Computed values

r2SCAN on HSE06 geometries gives a defect pair of an oxygen-site vacancy and fluorine incorporated on the oxygen sublattice in zircon (ZrSiO₄) (charge 0, spin 1/2, about Cs symmetry, nucleus: Zr with 7 O at 2.08 to 2.29 Å and 1 F at 2.09 Å, 4.37 Å from the atom with the most spin) (remark: hardly checked against measurements for such a metal; this charge is never the stable one; the orbital term is left out, and may be large; the isotropic part lacks core polarization; in a test radical the isotropic part was over 25% off the all-electron value) an axial ⁹¹Zr hyperfine coupling b (A∥ = a + 2b) of -1.13 MHz.

r2SCAN predicts that sulfur at an interstitial site in wurtzite BeO (most stable configuration on the diffusion path) (remark: not checked against measurements) has a lowest principal value of the elastic dipole (positive if it expands the crystal) (charge -2, Fermi level at the valence band top) of 41.4 eV, a middle principal value of the elastic dipole (positive if it expands the crystal) (charge -2, Fermi level at the valence band top) of 42.4 eV and a highest principal value of the elastic dipole (positive if it expands the crystal) (charge -2, Fermi level at the valence band top) of 49.8 eV.